Calculated properties

PdGaO2 in No. 166
functional: N12
remark: doubtful: it includes the strain energy of another functional's geometry
E_f: -1.27 eV/atom

ordered MoSe1.6Te0.4, two-dimensional structure
functional: r2SCAN
electron affinity χ: 3.76 eV

IrRhGe4(110) surface in No. 141, 4.2 Å thick
functional: r2SCAN+SOC
surface energy: 1.02 J/m^2

BaGa2Ge2 in No. 164, Cu_Ge, doped with 16.7% copper
functional: r2SCAN
cell parameter a: 4.336 Å
lattice parameter c: 7.619 Å
average bond length at the dopant site (4 nearest neighbors): 2.465 Å
relative change in volume per atom: -0.075 %

Pt4Cu in I4/m, (110) surface, 4.3 Å film
functional: HSE06
remark: doubtful: it includes the strain energy of another functional's geometry
surface energy: 2.34 J/m^2

Ca4Pd2N in I4/mmm, (100) surface, 9.3 Å film
functional: HSE03
remark: doubtful: the k-mesh, or the interpolation on it, may be too coarse
DOS within ~0.2 eV of EF: 0.316 states/eV per atom

TiNb3C2N2 in No. 139
functional: r2SCAN
cell parameter a: 4.409 Å
lattice parameter c: 8.817 Å

Cd4SnS4Se in No. 160, neutral Cd_S (site 1 of 4), 30-atom simulation cell, with respect to the elemental phases
functional: r2SCAN+SOC
remark: doubtful: it includes the strain energy of another functional's geometry
formation energy E_f: 3.49 eV

LaIrRhSb2 in No. 129, neutral Sb_Rh, 30-atom simulation cell, with respect to the elemental phases
functional: HSE06
remark: doubtful: it includes the strain energy of another functional's geometry
formation energy E_f: 1.48 eV

L12 TiIr3 in Pm-3m
functional: LDA
DOS within ~0.4 eV of EF: 0.686 states/eV per atom

FrCdCl3 in Pm-3m, Li substituting for Cd, 1 in 8
functional: r2SCAN+rVV10
remark: doubtful: the moment doesn't fit the electron count, so bands are partly filled on this k-mesh
total magnetization of the cell: 0.869 μ_B
largest atomic spin magnetic moment: 0.043 μ_B

LaZnGa3, film with its surfaces parallel to the (100) planes, with a thickness of about 9 Å
functional: PBEsol
cell parameter a: 4.300 Å
b: 10.51 Å
mean nearest-neighbour (NN) spacing: 2.688 Å
vertical distance between the top and bottom atoms: 7.009 Å

Li2BaGeO4 in No. 121
functional: r2SCAN
cell parameter a: 5.393 Å
lattice parameter c: 7.149 Å

Mg2Nb2O7 in No. 2, neutral Nb_i, supercell of 44 atoms
functional: r2SCAN+D3(BJ)-ATM
total magnetization of the cell: 1 μ_B
largest atomic spin magnetic moment: 0.472 μ_B

V5MnFe4 in P4/mmm, (110) surface, 6.0 Å film
functional: r2SCAN
remark: doubtful
work function: 4.58 eV

La2ZrRh4Sb3 in No. 115, neutral V_La, 30-atom simulation cell, with respect to the elemental phases
functional: PBEsol
formation energy E_f: 3.89 eV

TiHfCN in P4mm
functional: HSE06
DOS within ~0.4 eV of EF: 0.221 states/eV per atom

FeRh2S4 in No. 141
functional: HSE06
DOS within ~0.4 eV of EF: 0.498 states/eV per atom

IrCuO4 in No. 109, neutral Cu_Ir, supercell of 24 atoms
functional: HSE06
DOS within ~0.4 eV of EF: 0.339 states/eV per atom

Ti2Ru3RhAl2 in No. 25, neutral V_Rh, 32-atom simulation cell, with respect to the elemental phases
functional: r2SCAN+rVV10
formation energy E_f: 3.06 eV

ZrCuSiAs-type LaZnAsO, Cu_Zn, 1 out of 8
functional: PBEsol
ΔE_sub: 0.39 eV

AgIn4(100) surface in No. 87, 3.4 Å thick
functional: HISS
calculated band-gap energy: 0.00 eV

Mn2Au3Al(110) surface in No. 99, 9.5 Å thick
functional: r2SCAN
remark: doubtful: the cells may differ in a second way, such as a distortion that only some of them made, so their differences needn't come from the stated change
film thickness t from the outermost nuclear positions: 7.659 Å
shortest interatomic contact: 2.617 Å

Zr4HF3 in I-42m
functional: SevenNet-0 (machine-learned potential)
remark: doubtful: it relaxed to a cell whose proportions differ from the given one's by over 8%
E_f: -1.51 eV/atom